With r2SCAN + harmonic transition-state theory, we obtain for a Si dangling bond (backed by three Si) near the interface of SiO2 on Si0.75Ge0.25(001) strained to Si (0.8 Å into the Si0.75Ge0.25 from interface 2, total charge 0, reaction: Si• + H2 → Si-H + H) (remark: one path at one site in one model; the released atom ends up bonded, not free; an end point may not be fully relaxed; the path dips below its end; only H's modes are counted; no tunnelling; the same calculation in HSE06 missed its lab check) a kinetic isotope effect on the reverse rate, hydrogen over deuterium (at 125 °C) of 2.6 and a kinetic isotope effect on the reverse rate, hydrogen over deuterium (at 400 °C) of 1.8.
With r2SCAN + harmonic transition-state theory, we obtain for V_O defect in the interface region of a-Al<sub>2</sub>O<sub>3</sub> on a-In<sub>3</sub>GaZn<sub>2</sub>O<sub>8</sub> (2.1 Å into the amorphous Al2O3 from interface 2, total charge +2, reaction: H in the O vacancy + H on a nearby anion → the vacancy + H2) (remark: one path at one site in one model; only H's modes are counted; no tunnelling; not checked against measurements) a kinetic isotope effect on the reverse rate, hydrogen over deuterium (at 125 °C) of 1.3 and a kinetic isotope effect on the reverse rate, hydrogen over deuterium (at 400 °C) of 1.5.
With r2SCAN + harmonic transition-state theory, we obtain for a single O vacancy in the near-interface region of an amorphous Al<sub>2</sub>O<sub>3</sub>/(-201)-oriented β-Ga<sub>2</sub>O<sub>3</sub> structure (1.1 Å into the amorphous Al2O3 from interface 1, total charge +2, reaction: H in the O vacancy + H on a nearby anion → the vacancy + H2) (remark: one path at one site in one model; the products have a lower arrangement; only H's modes are counted; no tunnelling; not checked against measurements) a kinetic isotope effect on the reverse rate, hydrogen over deuterium (at 125 °C) of 1.9 and a kinetic isotope effect on the reverse rate, hydrogen over deuterium (at 400 °C) of 1.8.
With r2SCAN + harmonic transition-state theory, we obtain for intact Hf–O bond near the amorphous HfO<sub>2</sub>/amorphous InGa<sub>3</sub>Zn<sub>2</sub>O<sub>8</sub> interface (3.0 Å into the amorphous HfO2 from interface 1, total charge 0, reaction: Hf-O + H2O → Hf-OH + H-O) (remark: one path at one site in one model; a route with other bond changes is lower; may include a change elsewhere in the stack; the products have a lower arrangement; only H's modes are counted, with one too many at the saddle; no tunnelling; not checked against measurements) a kinetic isotope effect on the reverse rate, hydrogen over deuterium (at 125 °C) of 0.8 and a kinetic isotope effect on the reverse rate, hydrogen over deuterium (at 400 °C) of 0.9.
With r2SCAN + harmonic transition-state theory, we obtain for V_O defect in the interface region of a-HfO<sub>2</sub> on a-InGaZn<sub>4</sub>O<sub>7</sub> (1.8 Å into the amorphous InGaZn4O7 from interface 1, total charge +2, reaction: H in the O vacancy + H on a nearby anion → the vacancy + H2) (remark: one path at one site in one model; only H's modes are counted, with one too many at the saddle; no tunnelling; not checked against measurements) a kinetic isotope effect on the reverse rate, hydrogen over deuterium (at 125 °C) of 1.4 and a kinetic isotope effect on the reverse rate, hydrogen over deuterium (at 400 °C) of 1.3.
With r2SCAN + harmonic transition-state theory, we obtain for an unsaturated bond on a Ga atom bonded to three N atoms, close to the interface of Si<sub>3</sub>N<sub>4</sub> on the polar faces of GaN (0.6 Å into the GaN from interface 1, the Ga face, (0001), of GaN against Si3N4, total charge 0, reaction: Ga-H + HF → Ga-F + H2) (remark: one path at one site in one model; a doubtful saddle; no saddle lies above both ends; only H's modes are counted; no tunnelling; not checked against measurements) a kinetic isotope effect on the reverse rate, hydrogen over deuterium (at 125 °C) of 1.4 and a kinetic isotope effect on the reverse rate, hydrogen over deuterium (at 400 °C) of 1.3.
With r2SCAN + harmonic transition-state theory, we obtain for near-interface Si dangling bond (back bonds: 2 Si, 1 O) in a HfO<sub>2</sub>/SiO<sub>2</sub>/Si(001) stack (0.6 Å into the Si from interface 1, the upper (001) face of Si against SiO2, total charge 0, reaction: Si-H + H2O → Si-OH + H2) (remark: one path at one site in one model; the products have a lower arrangement; only H's modes are counted, with one too many at the saddle; no tunnelling; not checked against measurements) a kinetic isotope effect on the reverse rate, hydrogen over deuterium (at 125 °C) of 0.6 and a kinetic isotope effect on the reverse rate, hydrogen over deuterium (at 400 °C) of 0.8.
With r2SCAN + harmonic transition-state theory, we obtain for a C dangling bond (backed by three C) near the interface of SiO2 on diamond(111) (0.8 Å into the diamond from interface 2, total charge 0, reaction: C• + H2 → C-H + H) (remark: one path at one site in one model; only H's modes are counted; no tunnelling; not checked against measurements) a kinetic isotope effect on the reverse rate, hydrogen over deuterium (at 125 °C) of 2.1 and a kinetic isotope effect on the reverse rate, hydrogen over deuterium (at 400 °C) of 1.7.
With r2SCAN + harmonic transition-state theory, we obtain for V_O defect in the interface region of a-Al<sub>2</sub>O<sub>3</sub> on a-SiO<sub>2</sub> (2.1 Å into the amorphous Al2O3 from interface 1, total charge +1, reaction: H in the O vacancy → the vacancy + H on a nearby anion) (remark: one path at one site in one model; the products have a lower arrangement; only H's modes are counted; no tunnelling; not checked against measurements) a kinetic isotope effect on the reverse rate, hydrogen over deuterium (at 125 °C) of 3.6 and a kinetic isotope effect on the reverse rate, hydrogen over deuterium (at 400 °C) of 2.3.
With r2SCAN + harmonic transition-state theory, we obtain for a Si dangling bond (backed by one Ge, one O and one Si) near the interface of HfO2/SiO2 on Si0.5Ge0.5(001) strained to Si (0.4 Å into the Si0.5Ge0.5 from interface 4, the lower (001) face of Si0.5Ge0.5 against SiO2, total charge +1, reaction: Si-H + H on an anion → bare Si + H2) (remark: one path at one site in one model; only H's modes are counted; no tunnelling; the same calculation in HSE06 missed its lab check) a kinetic isotope effect on the reverse rate, hydrogen over deuterium (at 125 °C) of 3.0 and a kinetic isotope effect on the reverse rate, hydrogen over deuterium (at 400 °C) of 2.4.
Calculations on a Si dangling bond back-bonded to three Si atoms near the SiO<sub>2</sub>/Si(001) interface (model 3) (0.8 Å into the Si from interface 2, total charge +1, reaction: Si-H + H in a bond of the channel → bare Si + H2) with r2SCAN + harmonic transition-state theory (remark: one path at one site in one model; the H2 is bound to the site; only H's modes are counted; no tunnelling; the same calculation in HSE06 missed its lab check) yield a kinetic isotope effect on the reverse rate, hydrogen over deuterium (at 125 °C) of 2.2 and a kinetic isotope effect on the reverse rate, hydrogen over deuterium (at 400 °C) of 2.0.
Calculations on an O vacancy near the interface of amorphous Al2O3 on bixbyite In2O3(001) (1.2 Å into the amorphous Al2O3 from interface 1, total charge 0, reaction: the O vacancy + H2 → 2 H on its cations) with r2SCAN + harmonic transition-state theory (remark: one path at one site in one model; an end point may not be fully relaxed; only H's modes are counted; no tunnelling; not checked against measurements) yield a kinetic isotope effect on the reverse rate, hydrogen over deuterium (at 125 °C) of 1.5 and a kinetic isotope effect on the reverse rate, hydrogen over deuterium (at 400 °C) of 1.4.